Simulation summary

Compound & Symmetry & Method & Remark & Result \\
\hline
magnesium zirconium iodide (Mg2ZrI6) & P21/m & r²SCAN+rVV10 & the crystal is unstable & energy required to release solid I 1.49 eV atom⁻¹ \\
tetragonal Rb2TeI6 & - & r²SCAN+rVV10 & - & energy required to release solid I 0.28 eV atom⁻¹; first-step mass loss due to I release 47.9 % \\
Cs2TeI6 & Fm-3m & r²SCAN+rVV10 & - & energy required to release solid I 0.34 eV atom⁻¹; first-step mass loss due to I release 44.0 % \\
barium calcium iodide (BaCaI3) & Cmc21 & r²SCAN+rVV10 & the crystal is unstable & energy required to release solid I 2.34 eV atom⁻¹ \\
I5 Te8 Y7 & Cm & r²SCAN+D4 & the crystal is unstable & energy required to release solid I 1.65 eV atom⁻¹ \\
calcium scandium iodide (CaSc2I6) & P312 & r²SCAN+rVV10 & - & energy required to release solid I 1.89 eV atom⁻¹; first-step mass loss due to I release 11.4 % \\
barium strontium iodide (BaSrI3) & Cmc21 & r²SCAN+rVV10 & the crystal is unstable & energy required to release solid I 2.76 eV atom⁻¹ \\
cesium tin iodide (CsSnI3) & Pnma & r²SCAN+rVV10 & the crystal is unstable & energy required to release solid I 0.83 eV atom⁻¹ \\
strontium calcium iodide (SrCaI3) & Cmc21 & r²SCAN+rVV10 & the crystal is unstable & energy required to release solid I 2.44 eV atom⁻¹ \\